DFT results

amorphous mixed oxide of indium, gallium and zinc in the atomic proportions 4:1:1, In atom (bonded to 6 O; to 5 O without the defect; 3.00 Å from the defect) at an O vacancy (charge +2; the missing O was bonded to 3 In; nearest metals In at 2.3 Å, In at 2.5 Å, In at 2.8 Å, In at 3.0 Å and In at 3.1 Å) | HSE06 on r²SCAN geometries (remark: such values missed their lab check, which had only other elements; a learned potential made the glass) | quadrupole coupling C_Q of ¹¹⁵In: 318 MHz
luzonite Ga3AlAs4 (space group P-43m), interstitial B, an ordered alloy | DD-RSH-CAM (remark: a lower state may be missing; this method missed its lab check) | transition level above valence band (+1/-1): 1.24 eV | transition level below conduction band (+1/-1): 0.66 eV